Within r2SCAN, the 119Sn Mössbauer parameters of BaMgPdSn₂ in P4/nmm is found to have a ⟨δ⟩ relative to CaSnO₃ or SnO₂ of 1.98 mm/s.

Within r2SCAN, Co₃Ta₂S₈ in Pbam is found to have an EFG V_zz (Ta) of -14.3 ×10²¹ V/m², a η_Q(Ta) of 0.12, a magnitude of e²qQ/h at the Ta site of 1095 MHz and a highest Ta NQR frequency of 234 MHz.

Within r2SCAN, YPtGe2 in Immm is found to have an average volume per atom of 19.3 Å³ per atom.

FrAuTl₂ in Cmcm was studied in r2SCAN, where its reflectance dip wavelength equals 660 nm and its reflectance R(λ_dip) equals 37 %.

Within r2SCAN+rVV10, C₁₀H₁₂BrNO₃ in P2₁ is found to have a formation enthalpy of -0.24 eV atom⁻¹.

Within HSE06, RuBr₃ in Pmmn is found to have a computed lowest direct bandgap of 1.33 eV, a computed band gap including spin-orbit coupling of 1.11 eV and a computed minimum direct band gap with spin-orbit coupling of 1.31 eV.

Within r2SCAN, Sm₂PuN₄ in Pbam is found to have a total magnetization excluding 4f moments of 0.00 μB per formula unit.

Y5BTe2 in Pbam was studied in r2SCAN+rVV10, where its resistivity × MFP, worst axis equals 53.1 ×10⁻¹⁶ Ω m² and its spin polarisation of the current equals -5 %.